Computed values

Formula  Space group  Case  Method  Result
anatase HfO2(001) surface  -  13.1 Å film  PBEsol  ionisation energy 6.0 eV
Nb1 Re1 Si4(100) surface  C2/m  4.0 Å film  PET-OMat-S (machine-learned potential)  surface formation energy 2.0 J/m²